Simulation summary

HfV2MoO10 [Pmn21] by r2SCAN+rVV10 => E_form -2.65 eV atom⁻¹
Fe2As [Amm2] by r²SCAN => E_form 0.03 eV atom⁻¹
Ga2 Ir1 Ni1 [Fm3̄m] by r²SCAN => E_form -0.36 eV atom⁻¹
C1 N2 Sn1 [Cm] by r2SCAN+rVV10 => E_form 0.19 eV atom⁻¹
B1 Ba6 Mo5 O23 [P1̄], treated as non-magnetic by r2SCAN+U => E_form -2.63 eV atom⁻¹
In1 Mn1 O7 Re1 [P3̄] by r2SCAN+U+rVV10 => E_form -1.84 eV atom⁻¹
Ir1 Si1 Sn2 [P2₁/c] by r²SCAN => E_form -0.21 eV atom⁻¹
C19 Sc10 V10 [R3̄m] by r²SCAN => E_form -0.58 eV atom⁻¹
Mg1 Ru8 Zn1 [P2/m] by r²SCAN => E_form 0.00 eV atom⁻¹
MgO [I4/mcm] by r2SCAN0 => E_form -2.25 eV atom⁻¹; vs observed: MgO (Fm-3m): formation enthalpy = -603 kJ/mol (from combustion enthalpy of the element)
Au1 O3 Rb1 Ti1 [Imma] by HSE06 => E_form -2.01 eV atom⁻¹
Al1 F15 Rh2 Y2 [R3̄c] by r²SCAN => E_form -3.24 eV atom⁻¹
Mo1 Nb1 Ti1 [P3m1] by r²SCAN => E_form -0.08 eV atom⁻¹
Ca2Y8Th2C15 [P2/m] by PBEsol => E_form -0.28 eV atom⁻¹
Hf11 N10 Sn2 [P6̄m2] by r²SCAN => E_form -1.65 eV atom⁻¹
Mg1 Te1 [P3m1] by r2SCAN+rVV10 => E_form -0.99 eV atom⁻¹; vs observed: Mg1 Te1 (wurtzite (B4), P63mc): formation enthalpy = -208 kJ/mol (298 K)
F1 La4 N1 O8 Si2 [P2₁] by r²SCAN => E_form -3.38 eV atom⁻¹
trigonal Mg₃As₂ by r²SCAN => E_form -0.77 eV atom⁻¹; vs observed: Mg3As2 (phase not stated): formation enthalpy = -88.8 kcal/mol, or -0.77 eV/atom (298 K)
Al14 Ca12 O33 [I4̄] by r²SCAN => E_form -3.30 eV atom⁻¹; vs observed: Al14 Ca12 O33 (I-43d): formation enthalpy = -19414 kJ/mol (298 K)
Al32 As1 P31 [Pm] by r²SCAN => E_form -0.71 eV atom⁻¹
As1 Cs1 S3 [P2₁] by r2SCAN+rVV10 => E_form -0.67 eV atom⁻¹
Bi2 S1 Se2 [R3̄m] by r²SCAN => E_form -0.43 eV atom⁻¹
Sr2MgMoO6 [I4/m] by r2SCAN+U => E_form -2.87 eV atom⁻¹
CmC₆ [Cmcm] by r²SCAN => E_form -0.02 eV atom⁻¹